Simulation summary

In-Zn-O in the amorphous phase (In:Zn at. ratio 1:5), O atom (bonded to 1 In and 4 Zn at 1.93 to 2.33 Å), pristine, quenched model 3 by r²SCAN with semicore states (remark: such values missed their lab check; a learned potential made the glass) -> quadrupole coupling C_Q of ¹⁷O -1.54 MHz
a-In–Ga–Zn–O with cation ratio In:Ga:Zn = 3:2:1, O atom (bonded to 2 In and 1 Ga; 3.30 Å from the defect) at an O vacancy holding two H (charge 0; as two H on metals; the missing O was bonded to 1 In, 1 Ga and 1 Zn; nearest metals Ga at 1.8 Å, Zn at 1.9 Å, In at 2.2 Å, Ga at 3.2 Å and Ga at 3.5 Å) by LAK on r²SCAN geometries (remark: such values missed their lab check; a learned potential made the glass; the sign means little, as η is near 1) -> quadrupole coupling C_Q of ¹⁷O -3.96 MHz
a-InGaZnO4 cooled at a rate of 3 × 10¹² K/s, O atom (bonded to 1 In and 3 Ga; to 1 In and 2 Ga without the defect; 3.62 Å from the defect) at interstitial H (charge -1; as a hydroxyl; nearest metals Zn at 2.5 Å, In at 2.6 Å, In at 2.7 Å, In at 2.7 Å and In at 2.7 Å) by HSE06 on r²SCAN geometries (remark: such values missed their lab check; a learned potential made the glass; metals trap two of the electrons, and in HSE06 such forms are almost never as stable as charge +1; includes a lasting rearrangement of the glass) -> quadrupole coupling C_Q of ¹⁷O 2.23 MHz
Ga-Zn-O in the amorphous phase (Ga:Zn at. ratio 1:5), O atom (bonded to 4 Zn; to 5 Zn without the defect; 3.24 Å from the defect) at an O vacancy (charge 0; the missing O was bonded to 1 Ga and 2 Zn; nearest metals Zn at 1.6 Å, Zn at 1.6 Å, Ga at 2.4 Å, Zn at 2.7 Å and Zn at 2.8 Å) by LAK on r²SCAN geometries (remark: such values missed their lab check; a learned potential made the glass) -> quadrupole coupling C_Q of ¹⁷O 3.92 MHz
a-In–Ga–Zn–O with cation ratio In:Ga:Zn = 3:1:1, O atom (bonded to 3 In; 2.90 Å from the defect) (the higher in coupling of 2 such) at interstitial H (charge -1; as H on metal; nearest metals In at 1.8 Å, In at 2.2 Å, In at 2.8 Å, Ga at 3.6 Å and In at 3.6 Å) by LAK on r²SCAN geometries (remark: such values missed their lab check; a learned potential made the glass; the structure isn't a minimum in HSE06; usually not the lowest form at this charge; includes a lasting rearrangement of the glass) -> quadrupole coupling C_Q of ¹⁷O 4.21 MHz
In-Ga-O in the amorphous phase (In:Ga at. ratio 1:2), O atom (bonded to 3 In and 1 Ga; to 2 In and 1 Ga without the defect; 2.42 Å from the defect) at interstitial H (charge -1; as a hydroxyl; nearest metals Ga at 2.3 Å, Ga at 2.5 Å, In at 2.5 Å, Ga at 2.9 Å and In at 3.0 Å) by r²SCAN (remark: such values missed their lab check; a learned potential made the glass; metals trap two of the electrons, and in HSE06 such forms are almost never as stable as charge +1; includes a lasting rearrangement of the glass) -> quadrupole coupling C_Q of ¹⁷O -3.99 MHz, field-gradient asymmetry η 0.46
a-In–Ga–Zn–O with cation ratio In:Ga:Zn = 2:3:1, O atom (bonded to 2 In and 1 Ga at 1.89 to 2.19 Å), pristine, quenched model 6 by LAK on r²SCAN geometries (remark: such values missed their lab check; a learned potential made the glass) -> quadrupole coupling C_Q of ¹⁷O -3.53 MHz
amorphous In-Ga oxide (In:Ga = 2:1), O atom (bonded to 3 In and 1 Ga; 2.51 Å from the defect) at interstitial H (charge -1; as a hydroxyl; nearest metals In at 2.4 Å, In at 2.5 Å, In at 2.5 Å, In at 2.6 Å and Ga at 3.0 Å) by HSE06 on r²SCAN geometries (remark: such values missed their lab check; a learned potential made the glass; metals trap two of the electrons, and in HSE06 such forms are almost never as stable as charge +1; includes a lasting rearrangement of the glass) -> quadrupole coupling C_Q of ¹⁷O -2.78 MHz